Computed values

Ti-Co-Sn compound TiCo2Sn [No. 123], +0.5% biaxial strain in the (001) plane by MACE-MPA-0 (machine-learned potential) (remark: without LO-TO splitting) -> ω_max(Γ) 255 1/cm